Within r2SCAN+rVV10, HgCdSnS4 (Imma) is found to have a density of 5.74 g/cm³, an energy above competing phases of 31 meV/atom and a cohesive energy of 3.04 eV/atom. ScAl2C2 (P-3m1) was studied in r2SCAN+D4, where its calculated band gap equals 0.0 eV.